Simulation summary

| compound | case | method | remark | result |
|---|---|---|---|---|
| a parallel bilayer of MoS2 midway between AbA BcB and AbA CaC stacking | at -2% biaxial strain, sites lettered from the bottom, anions in capitals | optB86b-vdW | not checked against measurements; sensitive to the choice of valence shells | ΔE_tot w.r.t. AbA BcB stacking 14.10 meV per unit cell; interlayer distance between facing atomic planes 3.186 angstrom |
| a parallel bilayer of WSe2 midway between AbA BcB and AbA CaC stacking | at -4% biaxial strain, sites lettered from the bottom, anions in capitals | HSE06-D3(BJ) on r2SCAN+rVV10 geometries | not checked against measurements; sensitive to the layer spacing, which this method didn't relax | ΔE_tot w.r.t. AbA BcB stacking 27.28 meV per unit cell |
| bilayer of MoSSe (S-Mo-Se from the bottom) on WSe2 in AbA AbA stacking | sites labeled bottom to top, uppercase for anions and lowercase for cations, strained to the same lattice parameter | optB86b-vdW | not checked against measurements; sensitive to the choice of valence shells | ΔE_tot w.r.t. AbA BcB stacking 78.48 meV per unit cell; interlayer distance between facing atomic planes 3.702 angstrom |
| parallel bilayer of H-MoTe2 in AbA AbA stacking | biaxially strained by -1%, stacking written from the bottom layer up, anion sites capitalized | HSE06-D3(BJ) on r2SCAN+rVV10 geometries | not checked against measurements; sensitive to the layer spacing, which this method didn't relax | ΔE_tot w.r.t. AbA BcB stacking 175.52 meV per unit cell |
| R-type MoSe₂ homobilayer midway between the AbA BcB and AbA CaC registries | biaxially strained by +4%, stacking written from the bottom layer up, anion sites capitalized | LDA | not checked against measurements | ΔE_tot w.r.t. AbA BcB stacking 24.92 meV per unit cell; interlayer distance between facing atomic planes 3.091 angstrom |
| bilayer of WSSe (S-W-Se from the bottom) on MoSSe (Se-Mo-S from the bottom) midway between AbA BcB and AbA CaC stacking | sites labeled bottom to top, uppercase for anions and lowercase for cations, strained to the same lattice parameter | r2SCAN+rVV10 | not checked against measurements | ΔE_tot w.r.t. AbA BcB stacking 14.95 meV per unit cell; interlayer distance between facing atomic planes 3.184 angstrom; electrostatic potential jump from the vacuum below to the vacuum above 8.0 mV |